* Al2ZnTe4 (I-4), temperature: 300, grain: 20, mass of: Al, mass: 69.7: Boltzmann equation in r²SCAN, with Al's mass set to 69.7 mean lattice thermal conductivity at 300 K by the Boltzmann equation in r2SCAN, with one element's mass changed 6.05 W/(m K), lattice thermal conductivity in its best direction at 300 K by the Boltzmann equation in r2SCAN, with one element's mass changed 6.72 W/(m K), lattice thermal conductivity in its worst direction at 300 K by the Boltzmann equation in r2SCAN, with one element's mass changed 5.72 W/(m K), ratio of the best direction's lattice thermal conductivity to the worst's at 300 K by the Boltzmann equation in r2SCAN, with one element's mass changed 1.18, mean lattice thermal conductivity with one isotope of each element at 300 K by the Boltzmann equation in r2SCAN, with one element's mass changed 6.18 W/(m K), mean width of the phonons, as a share of their frequency, at 300 K by the Boltzmann equation in r2SCAN, with one element's mass changed 0.80 %
* BeAs2 (I4_122), temperature: 300, mass of: Be, mass: 65.4: Boltzmann equation in r²SCAN+rVV10, with Be's mass set to 65.4 mean lattice thermal conductivity at 300 K by the Boltzmann equation in r2SCAN, with one element's mass changed 4.64 W/(m K), lattice thermal conductivity in its best direction at 300 K by the Boltzmann equation in r2SCAN, with one element's mass changed 5.73 W/(m K), lattice thermal conductivity in its worst direction at 300 K by the Boltzmann equation in r2SCAN, with one element's mass changed 4.09 W/(m K), ratio of the best direction's lattice thermal conductivity to the worst's at 300 K by the Boltzmann equation in r2SCAN, with one element's mass changed 1.40, mean lattice thermal conductivity with one isotope of each element at 300 K by the Boltzmann equation in r2SCAN, with one element's mass changed 4.64 W/(m K), mean width of the phonons, as a share of their frequency, at 300 K by the Boltzmann equation in r2SCAN, with one element's mass changed 1.68 %
* AlGd3O (Pm-3m), temperature: 300, mass of: O, mass: 100.0: Boltzmann equation in r²SCAN, with O's mass set to 100 (remark: without scattering by electrons or spins; metallic, and in good metals electrons carry most of the heat; the lattice part leaves out scattering by electrons, so may be too high) mean lattice thermal conductivity at 300 K by the Boltzmann equation in r2SCAN, with one element's mass changed 6.09 W/(m K), lattice thermal conductivity in its best direction at 300 K by the Boltzmann equation in r2SCAN, with one element's mass changed 6.09 W/(m K), lattice thermal conductivity in its worst direction at 300 K by the Boltzmann equation in r2SCAN, with one element's mass changed 6.09 W/(m K), ratio of the best direction's lattice thermal conductivity to the worst's at 300 K by the Boltzmann equation in r2SCAN, with one element's mass changed 1.00, mean lattice thermal conductivity with one isotope of each element at 300 K by the Boltzmann equation in r2SCAN, with one element's mass changed 6.18 W/(m K), lattice thermal conductivity along a at 300 K by the Boltzmann equation in r2SCAN, with one element's mass changed 6.09 W/(m K)
* In2CuLiTe4 (I-4), temperature: 300, mass of: Li, mass: 63.5: Boltzmann equation in r²SCAN+rVV10, with Li's mass set to 63.5 mean lattice thermal conductivity at 300 K by the Boltzmann equation in r2SCAN, with one element's mass changed 4.20 W/(m K), lattice thermal conductivity in its best direction at 300 K by the Boltzmann equation in r2SCAN, with one element's mass changed 4.27 W/(m K), lattice thermal conductivity in its worst direction at 300 K by the Boltzmann equation in r2SCAN, with one element's mass changed 4.16 W/(m K), ratio of the best direction's lattice thermal conductivity to the worst's at 300 K by the Boltzmann equation in r2SCAN, with one element's mass changed 1.03, mean lattice thermal conductivity with one isotope of each element at 300 K by the Boltzmann equation in r2SCAN, with one element's mass changed 4.25 W/(m K), mean width of the phonons, as a share of their frequency, at 300 K by the Boltzmann equation in r2SCAN, with one element's mass changed 1.54 %
* scheelite-type NdAsO4, temperature: 300, mass of: Nd, mass: 209.0: Boltzmann equation in r²SCAN, with Nd's mass set to 209 mean lattice thermal conductivity at 300 K by the Boltzmann equation in r2SCAN, with one element's mass changed 7.90 W/(m K), lattice thermal conductivity in its best direction at 300 K by the Boltzmann equation in r2SCAN, with one element's mass changed 8.69 W/(m K), lattice thermal conductivity in its worst direction at 300 K by the Boltzmann equation in r2SCAN, with one element's mass changed 6.31 W/(m K), ratio of the best direction's lattice thermal conductivity to the worst's at 300 K by the Boltzmann equation in r2SCAN, with one element's mass changed 1.38, mean lattice thermal conductivity with one isotope of each element at 300 K by the Boltzmann equation in r2SCAN, with one element's mass changed 8.00 W/(m K), mean width of the phonons, as a share of their frequency, at 300 K by the Boltzmann equation in r2SCAN, with one element's mass changed 1.18 %
* CoAgCa2N2 (Pmmm), temperature: 300, mass of: Ag, mass: 63.5: Boltzmann equation in r²SCAN, with Ag's mass set to 63.5 (remark: without scattering by spins) mean lattice thermal conductivity at 300 K by the Boltzmann equation in r2SCAN, with one element's mass changed 7.43 W/(m K), lattice thermal conductivity in its best direction at 300 K by the Boltzmann equation in r2SCAN, with one element's mass changed 14.97 W/(m K), lattice thermal conductivity in its worst direction at 300 K by the Boltzmann equation in r2SCAN, with one element's mass changed 2.22 W/(m K), ratio of the best direction's lattice thermal conductivity to the worst's at 300 K by the Boltzmann equation in r2SCAN, with one element's mass changed 6.73, mean lattice thermal conductivity with one isotope of each element at 300 K by the Boltzmann equation in r2SCAN, with one element's mass changed 7.47 W/(m K), lattice thermal conductivity along a at 300 K by the Boltzmann equation in r2SCAN, with one element's mass changed 14.97 W/(m K)
* In2CS (I-42d), temperature: 300, mass of: S, mass: 127.6: Boltzmann equation in r²SCAN, with S's mass set to 127.6 mean lattice thermal conductivity at 300 K by the Boltzmann equation in r2SCAN, with one element's mass changed 11.97 W/(m K), lattice thermal conductivity in its best direction at 300 K by the Boltzmann equation in r2SCAN, with one element's mass changed 12.49 W/(m K), lattice thermal conductivity in its worst direction at 300 K by the Boltzmann equation in r2SCAN, with one element's mass changed 11.72 W/(m K), ratio of the best direction's lattice thermal conductivity to the worst's at 300 K by the Boltzmann equation in r2SCAN, with one element's mass changed 1.07, mean lattice thermal conductivity with one isotope of each element at 300 K by the Boltzmann equation in r2SCAN, with one element's mass changed 12.10 W/(m K), mean width of the phonons, as a share of their frequency, at 300 K by the Boltzmann equation in r2SCAN, with one element's mass changed 0.52 %
* ordered Mg0.5Zn0.5O (Pna2_1), temperature: 300, mass of: Mg, mass: 65.4: Boltzmann equation in r²SCAN, with Mg's mass set to 65.4 mean lattice thermal conductivity at 300 K by the Boltzmann equation in r2SCAN, with one element's mass changed 42.02 W/(m K), lattice thermal conductivity in its best direction at 300 K by the Boltzmann equation in r2SCAN, with one element's mass changed 44.88 W/(m K), lattice thermal conductivity in its worst direction at 300 K by the Boltzmann equation in r2SCAN, with one element's mass changed 40.03 W/(m K), ratio of the best direction's lattice thermal conductivity to the worst's at 300 K by the Boltzmann equation in r2SCAN, with one element's mass changed 1.12, mean lattice thermal conductivity with one isotope of each element at 300 K by the Boltzmann equation in r2SCAN, with one element's mass changed 47.46 W/(m K), mean width of the phonons, as a share of their frequency, at 300 K by the Boltzmann equation in r2SCAN, with one element's mass changed 0.72 %
* Ca2Sn (Pnma), temperature: 300, mass of: Ca, mass: 300.0: Boltzmann equation in r²SCAN, with Ca's mass set to 300 mean lattice thermal conductivity at 300 K by the Boltzmann equation in r2SCAN, with one element's mass changed 0.87 W/(m K), lattice thermal conductivity in its best direction at 300 K by the Boltzmann equation in r2SCAN, with one element's mass changed 0.98 W/(m K), lattice thermal conductivity in its worst direction at 300 K by the Boltzmann equation in r2SCAN, with one element's mass changed 0.72 W/(m K), ratio of the best direction's lattice thermal conductivity to the worst's at 300 K by the Boltzmann equation in r2SCAN, with one element's mass changed 1.35, mean lattice thermal conductivity with one isotope of each element at 300 K by the Boltzmann equation in r2SCAN, with one element's mass changed 0.88 W/(m K), mean width of the phonons, as a share of their frequency, at 300 K by the Boltzmann equation in r2SCAN, with one element's mass changed 2.12 %
* In4Sc2O9 (P-3c1), temperature: 300, mass of: Sc, mass: 114.8: Boltzmann equation in r²SCAN, with Sc's mass set to 114.8 mean lattice thermal conductivity at 300 K by the Boltzmann equation in r2SCAN, with one element's mass changed 13.04 W/(m K), lattice thermal conductivity in its best direction at 300 K by the Boltzmann equation in r2SCAN, with one element's mass changed 13.37 W/(m K), lattice thermal conductivity in its worst direction at 300 K by the Boltzmann equation in r2SCAN, with one element's mass changed 12.88 W/(m K), ratio of the best direction's lattice thermal conductivity to the worst's at 300 K by the Boltzmann equation in r2SCAN, with one element's mass changed 1.04, mean lattice thermal conductivity with one isotope of each element at 300 K by the Boltzmann equation in r2SCAN, with one element's mass changed 13.12 W/(m K), mean width of the phonons, as a share of their frequency, at 300 K by the Boltzmann equation in r2SCAN, with one element's mass changed 1.96 %
* cubic antiperovskite K3OI, temperature: 300, mass of: I, mass: 197.0: Boltzmann equation in r²SCAN, with I's mass set to 197 mean lattice thermal conductivity at 300 K by the Boltzmann equation in r2SCAN, with one element's mass changed 0.73 W/(m K), lattice thermal conductivity in its best direction at 300 K by the Boltzmann equation in r2SCAN, with one element's mass changed 0.73 W/(m K), lattice thermal conductivity in its worst direction at 300 K by the Boltzmann equation in r2SCAN, with one element's mass changed 0.73 W/(m K), ratio of the best direction's lattice thermal conductivity to the worst's at 300 K by the Boltzmann equation in r2SCAN, with one element's mass changed 1.00, mean lattice thermal conductivity with one isotope of each element at 300 K by the Boltzmann equation in r2SCAN, with one element's mass changed 0.73 W/(m K), mean width of the phonons, as a share of their frequency, at 300 K by the Boltzmann equation in r2SCAN, with one element's mass changed 6.89 %
* Mg2Ge3O8 (C2/m), temperature: 300, mass of: Mg, mass: 74.0: Boltzmann equation in r²SCAN, with Mg's mass set to 74 mean lattice thermal conductivity at 300 K by the Boltzmann equation in r2SCAN, with one element's mass changed 15.15 W/(m K), lattice thermal conductivity in its best direction at 300 K by the Boltzmann equation in r2SCAN, with one element's mass changed 18.65 W/(m K), lattice thermal conductivity in its worst direction at 300 K by the Boltzmann equation in r2SCAN, with one element's mass changed 12.48 W/(m K), ratio of the best direction's lattice thermal conductivity to the worst's at 300 K by the Boltzmann equation in r2SCAN, with one element's mass changed 1.49, mean lattice thermal conductivity with one isotope of each element at 300 K by the Boltzmann equation in r2SCAN, with one element's mass changed 15.53 W/(m K), mean width of the phonons, as a share of their frequency, at 300 K by the Boltzmann equation in r2SCAN, with one element's mass changed 1.47 %
* ZnLi2GeO4 (Pc), temperature: 300, mass of: Li, mass: 108.0: Boltzmann equation in r²SCAN, with Li's mass set to 108 mean lattice thermal conductivity at 300 K by the Boltzmann equation in r2SCAN, with one element's mass changed 8.94 W/(m K), lattice thermal conductivity in its best direction at 300 K by the Boltzmann equation in r2SCAN, with one element's mass changed 9.65 W/(m K), lattice thermal conductivity in its worst direction at 300 K by the Boltzmann equation in r2SCAN, with one element's mass changed 8.49 W/(m K), ratio of the best direction's lattice thermal conductivity to the worst's at 300 K by the Boltzmann equation in r2SCAN, with one element's mass changed 1.14, mean lattice thermal conductivity with one isotope of each element at 300 K by the Boltzmann equation in r2SCAN, with one element's mass changed 9.43 W/(m K), mean width of the phonons, as a share of their frequency, at 300 K by the Boltzmann equation in r2SCAN, with one element's mass changed 2.13 %
* MgCd2S3 (Cmc21), temperature: 300, mass of: S, mass: 79.0: Boltzmann equation in r²SCAN+rVV10, with S's mass set to 79 mean lattice thermal conductivity at 300 K by the Boltzmann equation in r2SCAN, with one element's mass changed 5.10 W/(m K), lattice thermal conductivity in its best direction at 300 K by the Boltzmann equation in r2SCAN, with one element's mass changed 5.59 W/(m K), lattice thermal conductivity in its worst direction at 300 K by the Boltzmann equation in r2SCAN, with one element's mass changed 4.64 W/(m K), ratio of the best direction's lattice thermal conductivity to the worst's at 300 K by the Boltzmann equation in r2SCAN, with one element's mass changed 1.21, mean lattice thermal conductivity with one isotope of each element at 300 K by the Boltzmann equation in r2SCAN, with one element's mass changed 5.19 W/(m K), mean width of the phonons, as a share of their frequency, at 300 K by the Boltzmann equation in r2SCAN, with one element's mass changed 1.23 %
* Cu2InBS4 (I-4), temperature: 300, mass of: B, mass: 114.8: Boltzmann equation in r²SCAN, with B's mass set to 114.8 mean lattice thermal conductivity at 300 K by the Boltzmann equation in r2SCAN, with one element's mass changed 4.11 W/(m K), lattice thermal conductivity in its best direction at 300 K by the Boltzmann equation in r2SCAN, with one element's mass changed 4.17 W/(m K), lattice thermal conductivity in its worst direction at 300 K by the Boltzmann equation in r2SCAN, with one element's mass changed 3.98 W/(m K), ratio of the best direction's lattice thermal conductivity to the worst's at 300 K by the Boltzmann equation in r2SCAN, with one element's mass changed 1.05, mean lattice thermal conductivity with one isotope of each element at 300 K by the Boltzmann equation in r2SCAN, with one element's mass changed 4.15 W/(m K), mean width of the phonons, as a share of their frequency, at 300 K by the Boltzmann equation in r2SCAN, with one element's mass changed 2.89 %
* sulvanite NbCu3Te4, temperature: 300, mass of: Te, mass: 32.1: Boltzmann equation in r²SCAN, with Te's mass set to 32.1 mean lattice thermal conductivity at 300 K by the Boltzmann equation in r2SCAN, with one element's mass changed 9.45 W/(m K), lattice thermal conductivity in its best direction at 300 K by the Boltzmann equation in r2SCAN, with one element's mass changed 9.45 W/(m K), lattice thermal conductivity in its worst direction at 300 K by the Boltzmann equation in r2SCAN, with one element's mass changed 9.45 W/(m K), ratio of the best direction's lattice thermal conductivity to the worst's at 300 K by the Boltzmann equation in r2SCAN, with one element's mass changed 1.00, mean lattice thermal conductivity with one isotope of each element at 300 K by the Boltzmann equation in r2SCAN, with one element's mass changed 9.64 W/(m K), mean width of the phonons, as a share of their frequency, at 300 K by the Boltzmann equation in r2SCAN, with one element's mass changed 1.80 %
* OsGe (P213), temperature: 300, mass of: Os, mass: 101.1: Boltzmann equation in r²SCAN, with Os's mass set to 101.1 mean lattice thermal conductivity at 300 K by the Boltzmann equation in r2SCAN, with one element's mass changed 10.87 W/(m K), lattice thermal conductivity in its best direction at 300 K by the Boltzmann equation in r2SCAN, with one element's mass changed 10.87 W/(m K), lattice thermal conductivity in its worst direction at 300 K by the Boltzmann equation in r2SCAN, with one element's mass changed 10.87 W/(m K), ratio of the best direction's lattice thermal conductivity to the worst's at 300 K by the Boltzmann equation in r2SCAN, with one element's mass changed 1.00, mean lattice thermal conductivity with one isotope of each element at 300 K by the Boltzmann equation in r2SCAN, with one element's mass changed 11.12 W/(m K), mean width of the phonons, as a share of their frequency, at 300 K by the Boltzmann equation in r2SCAN, with one element's mass changed 0.70 %
* NiBaO3 (P6_3cm), temperature: 300, grain: 20, mass of: Ba, mass: 24.0: Boltzmann equation in r²SCAN, with Ba's mass set to 24 mean lattice thermal conductivity at 300 K by the Boltzmann equation in r2SCAN, with one element's mass changed 12.17 W/(m K), lattice thermal conductivity in its best direction at 300 K by the Boltzmann equation in r2SCAN, with one element's mass changed 28.26 W/(m K), lattice thermal conductivity in its worst direction at 300 K by the Boltzmann equation in r2SCAN, with one element's mass changed 4.12 W/(m K), ratio of the best direction's lattice thermal conductivity to the worst's at 300 K by the Boltzmann equation in r2SCAN, with one element's mass changed 6.86, mean lattice thermal conductivity with one isotope of each element at 300 K by the Boltzmann equation in r2SCAN, with one element's mass changed 12.56 W/(m K), mean width of the phonons, as a share of their frequency, at 300 K by the Boltzmann equation in r2SCAN, with one element's mass changed 1.49 %
* K2CuNbSe4 (Fddd), temperature: 300, mass of: K, mass: 85.5: Boltzmann equation in r²SCAN, with K's mass set to 85.5 mean lattice thermal conductivity at 300 K by the Boltzmann equation in r2SCAN, with one element's mass changed 0.45 W/(m K), lattice thermal conductivity in its best direction at 300 K by the Boltzmann equation in r2SCAN, with one element's mass changed 0.82 W/(m K), lattice thermal conductivity in its worst direction at 300 K by the Boltzmann equation in r2SCAN, with one element's mass changed 0.23 W/(m K), ratio of the best direction's lattice thermal conductivity to the worst's at 300 K by the Boltzmann equation in r2SCAN, with one element's mass changed 3.62, mean lattice thermal conductivity with one isotope of each element at 300 K by the Boltzmann equation in r2SCAN, with one element's mass changed 0.45 W/(m K), mean width of the phonons, as a share of their frequency, at 300 K by the Boltzmann equation in r2SCAN, with one element's mass changed 7.13 %
* ZnSb2O6 (P4_2/mnm), temperature: 300, mass of: Sb, mass: 180.9: Boltzmann equation in r²SCAN, with Sb's mass set to 180.9 mean lattice thermal conductivity at 300 K by the Boltzmann equation in r2SCAN, with one element's mass changed 18.90 W/(m K), lattice thermal conductivity in its best direction at 300 K by the Boltzmann equation in r2SCAN, with one element's mass changed 19.85 W/(m K), lattice thermal conductivity in its worst direction at 300 K by the Boltzmann equation in r2SCAN, with one element's mass changed 18.42 W/(m K), ratio of the best direction's lattice thermal conductivity to the worst's at 300 K by the Boltzmann equation in r2SCAN, with one element's mass changed 1.08, mean lattice thermal conductivity with one isotope of each element at 300 K by the Boltzmann equation in r2SCAN, with one element's mass changed 19.24 W/(m K), mean width of the phonons, as a share of their frequency, at 300 K by the Boltzmann equation in r2SCAN, with one element's mass changed 1.02 %
* OsAs4 (C2/m), temperature: 300, mass of: Os, mass: 55.8: Boltzmann equation in r²SCAN, with Os's mass set to 55.8 mean lattice thermal conductivity at 300 K by the Boltzmann equation in r2SCAN, with one element's mass changed 29.52 W/(m K), lattice thermal conductivity in its best direction at 300 K by the Boltzmann equation in r2SCAN, with one element's mass changed 32.78 W/(m K), lattice thermal conductivity in its worst direction at 300 K by the Boltzmann equation in r2SCAN, with one element's mass changed 23.16 W/(m K), ratio of the best direction's lattice thermal conductivity to the worst's at 300 K by the Boltzmann equation in r2SCAN, with one element's mass changed 1.42, mean lattice thermal conductivity with one isotope of each element at 300 K by the Boltzmann equation in r2SCAN, with one element's mass changed 29.57 W/(m K), mean width of the phonons, as a share of their frequency, at 300 K by the Boltzmann equation in r2SCAN, with one element's mass changed 0.30 %
* BeCu2GeTe4 (I-4), temperature: 300, mass of: Cu, mass: 200.0: Boltzmann equation in r²SCAN+rVV10, with Cu's mass set to 200 mean lattice thermal conductivity at 300 K by the Boltzmann equation in r2SCAN, with one element's mass changed 5.05 W/(m K), lattice thermal conductivity in its best direction at 300 K by the Boltzmann equation in r2SCAN, with one element's mass changed 5.08 W/(m K), lattice thermal conductivity in its worst direction at 300 K by the Boltzmann equation in r2SCAN, with one element's mass changed 4.99 W/(m K), ratio of the best direction's lattice thermal conductivity to the worst's at 300 K by the Boltzmann equation in r2SCAN, with one element's mass changed 1.02, mean lattice thermal conductivity with one isotope of each element at 300 K by the Boltzmann equation in r2SCAN, with one element's mass changed 5.10 W/(m K), mean width of the phonons, as a share of their frequency, at 300 K by the Boltzmann equation in r2SCAN, with one element's mass changed 1.20 %
* Be2Ge2As3P (C2), temperature: 300, mass of: Be, mass: 24.3: Boltzmann equation in r²SCAN, with Be's mass set to 24.3 mean lattice thermal conductivity at 300 K by the Boltzmann equation in r2SCAN, with one element's mass changed 35.41 W/(m K), lattice thermal conductivity in its best direction at 300 K by the Boltzmann equation in r2SCAN, with one element's mass changed 36.24 W/(m K), lattice thermal conductivity in its worst direction at 300 K by the Boltzmann equation in r2SCAN, with one element's mass changed 34.53 W/(m K), ratio of the best direction's lattice thermal conductivity to the worst's at 300 K by the Boltzmann equation in r2SCAN, with one element's mass changed 1.05, mean lattice thermal conductivity with one isotope of each element at 300 K by the Boltzmann equation in r2SCAN, with one element's mass changed 37.01 W/(m K), mean width of the phonons, as a share of their frequency, at 300 K by the Boltzmann equation in r2SCAN, with one element's mass changed 0.40 %
* zinc-blende BeS (F-43m), temperature: 300, mass of: Be, mass: 6.4: Boltzmann equation in r²SCAN, with Be's mass set to 6.4 mean lattice thermal conductivity at 300 K by the Boltzmann equation in r2SCAN, with one element's mass changed 228.42 W/(m K), lattice thermal conductivity in its best direction at 300 K by the Boltzmann equation in r2SCAN, with one element's mass changed 228.42 W/(m K), lattice thermal conductivity in its worst direction at 300 K by the Boltzmann equation in r2SCAN, with one element's mass changed 228.42 W/(m K), ratio of the best direction's lattice thermal conductivity to the worst's at 300 K by the Boltzmann equation in r2SCAN, with one element's mass changed 1.00, mean lattice thermal conductivity with one isotope of each element at 300 K by the Boltzmann equation in r2SCAN, with one element's mass changed 297.18 W/(m K), mean width of the phonons, as a share of their frequency, at 300 K by the Boltzmann equation in r2SCAN, with one element's mass changed 0.30 %
* SrMo2O12P2 (P2_1/c), temperature: 300, mass of: Sr, mass: 137.3: Boltzmann equation in r²SCAN, with Sr's mass set to 137.3 mean lattice thermal conductivity at 300 K by the Boltzmann equation in r2SCAN, with one element's mass changed 1.75 W/(m K), lattice thermal conductivity in its best direction at 300 K by the Boltzmann equation in r2SCAN, with one element's mass changed 2.65 W/(m K), lattice thermal conductivity in its worst direction at 300 K by the Boltzmann equation in r2SCAN, with one element's mass changed 1.27 W/(m K), ratio of the best direction's lattice thermal conductivity to the worst's at 300 K by the Boltzmann equation in r2SCAN, with one element's mass changed 2.09, mean lattice thermal conductivity with one isotope of each element at 300 K by the Boltzmann equation in r2SCAN, with one element's mass changed 1.76 W/(m K), mean width of the phonons, as a share of their frequency, at 300 K by the Boltzmann equation in r2SCAN, with one element's mass changed 2.31 %
* ZnNa2GeO4 (Pc), temperature: 300, mass of: Na, mass: 6.9: Boltzmann equation in r²SCAN, with Na's mass set to 6.9 mean lattice thermal conductivity at 300 K by the Boltzmann equation in r2SCAN, with one element's mass changed 7.96 W/(m K), lattice thermal conductivity in its best direction at 300 K by the Boltzmann equation in r2SCAN, with one element's mass changed 9.07 W/(m K), lattice thermal conductivity in its worst direction at 300 K by the Boltzmann equation in r2SCAN, with one element's mass changed 6.30 W/(m K), ratio of the best direction's lattice thermal conductivity to the worst's at 300 K by the Boltzmann equation in r2SCAN, with one element's mass changed 1.44, mean lattice thermal conductivity with one isotope of each element at 300 K by the Boltzmann equation in r2SCAN, with one element's mass changed 8.07 W/(m K), mean width of the phonons, as a share of their frequency, at 300 K by the Boltzmann equation in r2SCAN, with one element's mass changed 1.90 %
* TiCu2Se3 (C2/m), temperature: 300, mass of: Ti, mass: 178.5: Boltzmann equation in r²SCAN, with Ti's mass set to 178.5 mean lattice thermal conductivity at 300 K by the Boltzmann equation in r2SCAN, with one element's mass changed 2.20 W/(m K), lattice thermal conductivity in its best direction at 300 K by the Boltzmann equation in r2SCAN, with one element's mass changed 2.80 W/(m K), lattice thermal conductivity in its worst direction at 300 K by the Boltzmann equation in r2SCAN, with one element's mass changed 1.41 W/(m K), ratio of the best direction's lattice thermal conductivity to the worst's at 300 K by the Boltzmann equation in r2SCAN, with one element's mass changed 1.99, mean lattice thermal conductivity with one isotope of each element at 300 K by the Boltzmann equation in r2SCAN, with one element's mass changed 2.21 W/(m K), mean width of the phonons, as a share of their frequency, at 300 K by the Boltzmann equation in r2SCAN, with one element's mass changed 3.66 %
* HfS3 (P2_1/m), temperature: 300, mass of: Hf, mass: 47.9: Boltzmann equation in r²SCAN+rVV10, with Hf's mass set to 47.9 mean lattice thermal conductivity at 300 K by the Boltzmann equation in r2SCAN, with one element's mass changed 12.58 W/(m K), lattice thermal conductivity in its best direction at 300 K by the Boltzmann equation in r2SCAN, with one element's mass changed 22.75 W/(m K), lattice thermal conductivity in its worst direction at 300 K by the Boltzmann equation in r2SCAN, with one element's mass changed 2.00 W/(m K), ratio of the best direction's lattice thermal conductivity to the worst's at 300 K by the Boltzmann equation in r2SCAN, with one element's mass changed 11.36, mean lattice thermal conductivity with one isotope of each element at 300 K by the Boltzmann equation in r2SCAN, with one element's mass changed 12.67 W/(m K), mean width of the phonons, as a share of their frequency, at 300 K by the Boltzmann equation in r2SCAN, with one element's mass changed 1.60 %
* Al2BeTe4 (I-4), temperature: 300, mass of: Al, mass: 69.7: Boltzmann equation in r²SCAN, with Al's mass set to 69.7 mean lattice thermal conductivity at 300 K by the Boltzmann equation in r2SCAN, with one element's mass changed 8.21 W/(m K), lattice thermal conductivity in its best direction at 300 K by the Boltzmann equation in r2SCAN, with one element's mass changed 8.37 W/(m K), lattice thermal conductivity in its worst direction at 300 K by the Boltzmann equation in r2SCAN, with one element's mass changed 8.13 W/(m K), ratio of the best direction's lattice thermal conductivity to the worst's at 300 K by the Boltzmann equation in r2SCAN, with one element's mass changed 1.03, mean lattice thermal conductivity with one isotope of each element at 300 K by the Boltzmann equation in r2SCAN, with one element's mass changed 8.52 W/(m K), mean width of the phonons, as a share of their frequency, at 300 K by the Boltzmann equation in r2SCAN, with one element's mass changed 0.61 %
* AlCsSiO4 (Pna2_1), temperature: 300, mass of: Cs, mass: 39.0: Boltzmann equation in r²SCAN, with Cs's mass set to 39 mean lattice thermal conductivity at 300 K by the Boltzmann equation in r2SCAN, with one element's mass changed 2.15 W/(m K), lattice thermal conductivity in its best direction at 300 K by the Boltzmann equation in r2SCAN, with one element's mass changed 2.74 W/(m K), lattice thermal conductivity in its worst direction at 300 K by the Boltzmann equation in r2SCAN, with one element's mass changed 1.07 W/(m K), ratio of the best direction's lattice thermal conductivity to the worst's at 300 K by the Boltzmann equation in r2SCAN, with one element's mass changed 2.57, mean lattice thermal conductivity with one isotope of each element at 300 K by the Boltzmann equation in r2SCAN, with one element's mass changed 2.16 W/(m K), mean width of the phonons, as a share of their frequency, at 300 K by the Boltzmann equation in r2SCAN, with one element's mass changed 4.64 %
* Ga2Sr3P4 (C2/c), temperature: 300, mass of: Sr, mass: 40.1: Boltzmann equation in r²SCAN, with Sr's mass set to 40.1 mean lattice thermal conductivity at 300 K by the Boltzmann equation in r2SCAN, with one element's mass changed 2.82 W/(m K), lattice thermal conductivity in its best direction at 300 K by the Boltzmann equation in r2SCAN, with one element's mass changed 3.06 W/(m K), lattice thermal conductivity in its worst direction at 300 K by the Boltzmann equation in r2SCAN, with one element's mass changed 2.35 W/(m K), ratio of the best direction's lattice thermal conductivity to the worst's at 300 K by the Boltzmann equation in r2SCAN, with one element's mass changed 1.30, mean lattice thermal conductivity with one isotope of each element at 300 K by the Boltzmann equation in r2SCAN, with one element's mass changed 2.83 W/(m K), mean width of the phonons, as a share of their frequency, at 300 K by the Boltzmann equation in r2SCAN, with one element's mass changed 1.73 %
* Al2CuAgS4 (I-42m), temperature: 300, mass of: Al, mass: 85.7: Boltzmann equation in r²SCAN+rVV10, with Al's mass set to 85.7 mean lattice thermal conductivity at 300 K by the Boltzmann equation in r2SCAN, with one element's mass changed 3.01 W/(m K), lattice thermal conductivity in its best direction at 300 K by the Boltzmann equation in r2SCAN, with one element's mass changed 3.46 W/(m K), lattice thermal conductivity in its worst direction at 300 K by the Boltzmann equation in r2SCAN, with one element's mass changed 2.11 W/(m K), ratio of the best direction's lattice thermal conductivity to the worst's at 300 K by the Boltzmann equation in r2SCAN, with one element's mass changed 1.64, mean lattice thermal conductivity with one isotope of each element at 300 K by the Boltzmann equation in r2SCAN, with one element's mass changed 3.02 W/(m K), mean width of the phonons, as a share of their frequency, at 300 K by the Boltzmann equation in r2SCAN, with one element's mass changed 2.51 %